First-principles data

Task: estimate the LDA+U result for the (010) face of Cr2O3 in Immm (7.7 Å thick film) (remark: not the ground state).
Answer: largest local spin magnetic moment μ_spin 2.869 μ_B

Task: estimate the HISS result for a neutral Sb vacancy (site 1 of 3) in In4Ga3Sb7 in R3 (28-atom cell).
Answer: largest local spin magnetic moment μ_spin 0.113 μ_B